Fe4InAlB4 in #65 was studied in GGA-PBEsol (remark: not the ground state), where its ΔEf equals -0.29 eV/atom.